Task: estimate the SevenNet-0+D3(BJ) (machine-learned potential) result for ordered Cd₀.₂₅Zn₀.₇₅S₀.₅Se₀.₅ in P3m1.
Answer: V/N 22.4 Å3/atom

Task: estimate the LDA result for InCu₂ScO₄ in C2/m.
Answer: V/N 12.9 Å3/atom